First-principles data

When a C atom (bonded to H, 2 C and Ru, and to Ru of the surface; one of 2 alike) of intact adsorbed (benzene)(1,3-cyclohexadiene)ruthenium on clean RuAl(110) (areal coverage of 1.00 per square nanometer) is calculated with r²SCAN ΔSCF on r²SCAN+rVV10 geometries (remark: not checked against measurements; partly dissociated, with a bond stretched by over 18%; at best metastable, as a reacted form is lower), the core-level C 1s binding-energy shift (relative to C bonded to H, 2 C and Ru in gaseous Ru(C6H6)(chd), 1.42, 1.43 and 2.13 Å from its heavy neighbours, after adding the adsorbate-free surface's work function) is 0.06 eV, the initial-state part of the C 1s shift (relative to C bonded to H, 2 C and Ru in gaseous Ru(C6H6)(chd), 1.42, 1.43 and 2.13 Å from its heavy neighbours, after adding the adsorbate-free surface's work function) is 2.53 eV and the final-state (screening) part of the C 1s shift (relative to C bonded to H, 2 C and Ru in gaseous Ru(C6H6)(chd), 1.42, 1.43 and 2.13 Å from its heavy neighbours, after adding the adsorbate-free surface's work function) is -2.47 eV. We ran HSE06-D3(BJ)//r²SCAN+rVV10 on the reaction O-H* + Hf(NMe2)4 → O-Hf(NMe2)3* + HNMe2 (first ligand exchange) on hydroxylated (001) surface of anatase TiO₂, bearing 4.7 terminal OH groups per square nanometre (periodic surface cell, 1.28 nm²) (remark: not checked against measurements) and found that its energy of reaction between isolated reactants and isolated products is -1.88 eV, its pre-desorption reaction energy, from separated reactants to adsorbed products is -2.35 eV and its desorption energy of the gaseous product is 0.46 eV. When gaseous HfH(iPr)2 (name: hydridodiisopropylhafnium) is calculated with ωB97M-V//ωB97X-D3(BJ) (remark: not checked against measurements), the adiabatic ionization energy (AIE) including structural rearrangement of the cation is 5.27 eV. When aqueous [Ga(H2O)5-OH2]³⁺ (pre-attack state, target bond denoted by the dash) is calculated with B3LYP-D4/C-PCM (remark: continuum solvation is poor at so high a charge), the d(Ga–O) for the bond to the leaving group is 1.993 angstrom. We ran optB88-vdW//rev-vdW-DF2 on the elementary step CH₃CCHCCH₂* → CH₃CCHCCH* + H* at the Al/Co-terminated (110) surface of CoAl (remark: not checked against measurements) and found that its energy change of the surface reaction, each species adsorbed on its own is -0.63 eV. We ran LDA + Kubo-Greenwood on PBEsol geometries on randomly placed Pd atoms on Al sites in PdAl (P213) (6.2 per 100 lattice sites, or 12% of the Al sites, atoms at rest, averaged over directions) (remark: not checked against measurements) and found that its electrical resistivity in the T → 0 limit is 55.2 μΩ cm and its ρ_res/c (c = defect concentration) is 8.8 μΩ cm per % of sites. We ran PBEsol ΔSCF on r²SCAN+rVV10 geometries on a C atom (in C4O4W; bonded to O and W; one of 4 alike) of the adsorbed product of the step W(CO)5* → W(CO)4* + CO* (earlier: W(CO)6 dissociates at its bond to CO) on bare Ir(111) (coverage 0.98 per nm²) (remark: its lab check passed, but had no case like this; the product may have lower forms) and found that its C 1s core-level binding energy relative to EF (calibrated against one experimental peak) is 285.45 eV. We ran DFT-r2SCAN on a suspended (101̄0)-oriented film, 0.84 nm in thickness, of MoP (P6̄m2) (6-atomic-layer slab, asymmetric termination, ordered H adsorption on the P-terminated top side at a coverage of 9.7 × 10¹⁴ atoms/cm²) (remark: this method missed its lab check on elements' work functions) and found that its work function Φ averaged over both faces is 4.08 eV. We ran scalar-relativistic r²SCAN on the Ga + Ba system (two neutral atoms in free space) (most stable electronic state found within the spin-unrestricted approach) and found that its net unpaired electron count at an internuclear distance of 0.7 Å is 3, its net unpaired electron count at an internuclear distance of 0.8 Å is 3, its net unpaired electron count at an internuclear distance of 0.9 Å is 1, its net unpaired electron count at an internuclear distance of 1 Å is 1, its net unpaired electron count at an internuclear distance of 1.1 Å is 1 and its net unpaired electron count at an internuclear distance of 1.2 Å is 1. We ran harmonic transition-state theory on r²SCAN+rVV10//rev-vdW-DF2 on the reaction Ti(NH)I* → TiI* + NH* on N/Ti-terminated TiN(100) (remark: the same calculation in rev-vdW-DF2 missed its lab check on barriers) and found that its decadic logarithm of the forward rate coefficient in s⁻¹ at 200 °C is -15.2, its decadic logarithm of the forward rate coefficient in s⁻¹ at 300 °C is -10.3, its decadic logarithm of the forward rate coefficient in s⁻¹ at 400 °C is -6.9 and its log10 of the backward rate constant in site⁻¹ s⁻¹ at 300 °C and unit coverages is 10.1. We ran r²SCAN molecular dynamics on the recoil ejection of GeH2 from the surface of H-passivated Si₀.₅Ge₀.₅(100)-2×1 (one H on every dimer atom) after an uptake of 2.4 HF/nm² (kick along the outward normal to the group GeH2 as a whole, which has 1 Ge-Si and 1 Ge-Ge bonds to the surface and whose Ge lies 2.98 Å below the highest atom, 1.22 nm² cell at 0 K, one trajectory after a recoil of 5.64 eV) and found that its spin magnetic moment within the atom-centered spheres of the GeH₂ at 14.8 fs into the trajectory is 0.00 μB, its spin magnetic moment within the atom-centered spheres of the GeH₂ at 29.8 fs into the trajectory is 0.00 μB, its spin magnetic moment within the atom-centered spheres of the GeH₂ at 49.3 fs into the trajectory is 0.00 μB, its spin magnetic moment within the atom-centered spheres of the GeH₂ at 80.8 fs into the trajectory is 0.00 μB, its spin magnetic moment within the atom-centered spheres of the GeH₂ at 137.8 fs into the trajectory is 0.00 μB and its spin magnetic moment within the atom-centered spheres of the GeH₂ at 223.3 fs into the trajectory is 0.00 μB. We ran LAK on r²SCAN geometries on an O atom (bonded to 1 In, 1 Ga and 1 Zn at 1.86 to 2.16 Å) in amorphous indium gallium zinc oxide with an atomic ratio of In:Ga:Zn = 3:1:2 (melt-quench model no. 3, without defects) (remark: such values missed their lab check; a learned potential made the glass) and found that its ¹⁷O C_Q is 2.56 MHz. We ran DFT-PBEsol on one adsorbed Rh atom on an Ru(101̄0) substrate and found that its shortest distance to an Ru atom at the transition state of the lowest-barrier hop is 2.33 angstrom, its height above the topmost atom of the clean surface at the saddle point of the lowest-barrier hop is 1.49 angstrom, its Bader charge at the transition state for the most favourable hop is -0.17 e and its magnitude of the adatom's Hirshfeld magnetic moment (spin only) at the easiest hop's transition state is 0.00 μB. When the reaction SiH3Cl(g) → SiH3* + Cl* (dissociative adsorption; SiH3 goes to the C atom and Cl to the Si atom) at an atom of a step's edge and a top atom bonded to it (bare Si and bare C) on otherwise H-covered 4H-SiC(000-1) with bilayer steps (2.62 nm² cell) is calculated with r²SCAN+rVV10, the length of the newly formed Si-C bond in the product is 1.87 angstrom and the length of the newly formed Cl-Si bond in the product is 2.12 angstrom. When Co on B's site in TiB2 (P6/mmm) is calculated with DFT-r2SCAN (remark: not checked against measurements; may not be converged with the cell's size), the Co impurity formation energy, referenced to bulk Co and bulk B is 3.89 eV. We ran PBEsol on r²SCAN geometries on an additional indium atom in an amorphous SiBCN matrix containing 8% hydrogen (averaged over the lowest-energy site in each cell) (remark: not checked against measurements; the glass is a bond-switching model; the guest binds to a flaw of the glass in some cells; this method may prefer other sites; a charge between them is left out, as it didn't stay on the guest) and found that its (3+/1+) charge transition level above the VBM is 0.14 eV.